formation of rearranged O2CH⁺ from Ag(O2CH) by electron impact in the gas phase (other products: Ag + 2e⁻) / CCSD(T)//ωB97X-D3(BJ) (remark: not checked against measurements) / thermochemical threshold at 0 K: 10.65 eV
monoclinic hafnium(IV) oxide (P2_1/c), N–Ti complex (N_{O}–Ti_{Hf}), in its lowest form at each charge / hybrid DFT (HSE06) (remark: its two charges lie on unlike sites or axes; not checked against measurements) / (2+/1-) charge transition level above the VBM: 1.92 eV / pressure derivative of the (+2/-1) level position above the valence-band maximum: -1 meV/GPa / pressure derivative of the (+2/-1) level depth below the conduction-band minimum: 1 meV/GPa
trigonal W2C (tungsten hemicarbide) (P-31m), Si impurity, rich limits set by the pure elements or spontaneous vacancies, ignoring other compounds / optB86b-vdW on r²SCAN geometries (remark: not checked against measurements) / equilibrium Ea for interstitial diffusion from the ground-state site, W-rich: 3.25 eV / equilibrium Ea for interstitial diffusion from the ground-state site, C-rich: 3.33 eV
gaseous Ru(PhEt)(C4H6)⁺, doublet, cation of: (butadiene)(ethylbenzene)ruthenium / ωB97X-D3(BJ) / Ru partial atomic charge (Hirshfeld): 0.42 e / Hirshfeld charge on the ethylbenzene ligand: 0.45 e / Hirshfeld charge on the butadiene ligand: 0.13 e / Hirshfeld spin on Ru: 0.68 / Hirshfeld spin population on the ethylbenzene ligand: 0.11 / Hirshfeld spin population on the butadiene ligand: 0.21